DFT results

* IrSbS₄ (C2/m): r2SCAN + spin-orbit coupling Eg (r2SCAN+SOC) 1.20 eV
* CuMg30AlO32 (P4/mmm): r2SCAN + spin-orbit coupling Eg (r2SCAN+SOC) 1.82 eV
* K6ICl5 (C2/m): r2SCAN + spin-orbit coupling Eg (r2SCAN+SOC) 4.93 eV
* auric iodide (P-1): r2SCAN + spin-orbit coupling Eg (r2SCAN+SOC) 0.33 eV
* C₁₅H₁₃BrO₄ (P-1): r2SCAN + spin-orbit coupling Eg (r2SCAN+SOC) 4.01 eV
* Pa₃BiRb₄O₁₂ (Im-3m): r2SCAN + spin-orbit coupling Eg (r2SCAN+SOC) 1.52 eV
* Nb₂BaRb₂O₇ (C2/m): r2SCAN + spin-orbit coupling Eg (r2SCAN+SOC) 2.18 eV
* C₁₀H₈N₄O₂ (P2₁/c): r2SCAN + spin-orbit coupling Eg (r2SCAN+SOC) 1.61 eV